Calculated properties

| formula | space group | functional | remark | result | lab value |
|---|---|---|---|---|---|
| Al3 Ga2 Ir1 Th3 | P$\bar{6}$2m | r²SCAN | - | magnetic moment 0.00 μB per atom | - |
| silver bromide (AgBr) | Cmcm | vdW-DF-cx | - | density 7.07 g/cm³ | AgBr (Fm-3m): density 6.49 g/cm³ |
| ilmenite cadmium metastannate | - | r²SCAN with independent particles and r²SCAN's gap, where absorption reaches 1 per μm | by direct transitions alone, 0.54 eV above the indirect gap | photon energy at which absorption reaches 1 per μm 2.34 eV | - |
| Be3 Ge1 Li2 | R$\bar{3}$m | r²SCAN | - | magnetic moment 0.00 μB per atom | - |
| Al1 As1 O6 Sn1 | P312 | a calculation of effective masses (r²SCAN on HSE06's structure, without spin-orbit coupling) | - | hole mass in the heaviest direction 13.84 mₑ; holes' distance to the next band at their edge 0.36 eV; least vertical distance from the electrons' band to the next, near its edge, in r2SCAN 4.92 eV; holes' least distance to the next band, among the states near their edge 0.05 eV | - |
| MgAlGe | P4/nmm | r²SCAN, from the optical spectrum | - | plasma energy of the free electrons 6.96 eV | - |
| NaAuS | Cmcm | HSE | - | calculated least direct gap 3.22 eV | - |
| Lu2PS | P4/mmm | r²SCAN | - | density 8.53 g/cm³; energy above competing phases -1 meV/atom; cohesive energy 5.76 eV/atom; states at Fermi level 0.26 per eV per atom | - |
| CaHSeI | P63mc | HSE | - | calculated least direct gap 4.77 eV | - |
| BaPbP2S6 | Pc | r²SCAN | - | electronic permittivity 5.56; lowest optical vibration at Γ 19 cm⁻¹; highest vibration at Γ, with the longitudinal shift 603 cm⁻¹; mean frequency of the polar vibrations 23 cm⁻¹ | - |
| Ac2 O5 Ti1 | Pnma | r²SCAN | - | electronic permittivity 4.06; lowest optical vibration at Γ -183 cm⁻¹; highest vibration at Γ, with the longitudinal shift 830 cm⁻¹ | - |
| Zr2HgN | P63/mmc | r²SCAN | - | resistivity at 300 K of a square wire 8 nm wide in r2SCAN 31.5 μΩ cm | - |